Computed values

* Ti(N(CH3)2)2Cl2 adsorbed on Al-terminated Al3Ti(110) precovered with 17.9 Ti per nm², 1.4 nm² cell: rev-vdW-DF2 (remark: the surface itself rearranges; the program warned about an electronic state; the layer rearranges into a lower form than its reference; it may split as it lands) shortest adsorbate-surface Ti-Ti bond length 2.81 angstrom, d_min(C–Ti), adsorbate C to surface Ti 2.39 angstrom, d_min(H–Ti), adsorbate H to surface Ti 2.09 angstrom, d_min(N–Ti), adsorbate N to surface Ti 2.13 angstrom, d_min(Cl–Ti), adsorbate Cl to surface Ti 2.41 angstrom, longest intra-adsorbate Ti-N bond length 2.35 angstrom
* tetragonal TiTaN2 (#141), diffusion of the Fe_N-V_N complex, an ordered alloy: RPBE on r2SCAN geometries (remark: not checked against measurements) solute–vacancy binding energy (positive = attractive) 0.27 eV
* initially bare rutile SnO2(110), after replacing 1.6 O per nm² by S, 1.29 nm² cell: HSE06//r2SCAN+rVV10 (remark: sensitive to the slab's thickness) E_HOMO of the slab's top half (vs. vacuum level) -7.62 eV, conduction band edge of the slab's upper half on the absolute (vacuum) scale -6.25 eV
* the gas-phase protolysis AlH(CH3)Cl + HCl → AlHCl2 + CH4: CCSD(T)//ωB97X-D3(BJ) H(products) − H(reactants) at 298 K -154.8 kJ mol⁻¹
* amorphous In-Ga oxide (In:Ga = 1:5), O atom (bonded to 3 Ga at 1.83 to 1.95 Å), defect-free, quenched sample 3: HSE06 on r2SCAN geometries (remark: such values missed their lab check; a learned potential made the glass) oxygen-17 quadrupolar coupling C_Q 5.69 MHz
* SiO2(101) (α-cristobalite, 4.9 single silanols/nm²), reaction O-InMe2* + MeNH2 → O-InMe(NHMe)* + CH4 (co-reactant's ligand exchange; following O-H* + InMe3 → O-InMe2* + CH4; the grafted In is bonded to one O and one OH of the surface), 1.63 nm² cell: HSE06-D3(BJ)//r2SCAN+rVV10 theoretical thin-slab Eg including surface states prior to reaction 5.88 eV, top of the slab's occupied states referenced to vacuum before the step -7.14 eV, vacuum-referenced LUMO level of the slab prior to the reaction -1.26 eV, theoretical band gap of the thin slab at the transition state (surface states included) 5.97 eV
* substitutional B on an Si site at the coincidence interface between tetragonal WSi2(110) and Si-terminated cubic 3C-SiC(111), one solute atom per 0.71 nm², matched at 4:9 surface cells, rotated by 0.2°, SiC strained by -1.7% and -2.5%: DFT (PBEsol) (remark: not checked against measurements; an idealized interface, with no sites tried inside the SiC) minimum segregation energy over all sites, relative to a substitutional site in bulk WSi2 (negative if bound) 0.30 eV
* HfSiO4 (I41/amd), F on O's site next to Si on Hf's site, charge 0, C1 symmetry, atom: the defect's F, with 1 Si and 1 Hf as neighbours: DFT (r2SCAN) maximum eigenvalue of the atom's 3×3 on-site Hessian block (all other atoms frozen) 30.8 eV/Å², intermediate principal value of the onsite force-constant tensor Φii (all other atoms clamped) 6.32 eV/Å², smallest eigenvalue of the on-site force-constant matrix with all other atoms held fixed 3.27 eV/Å²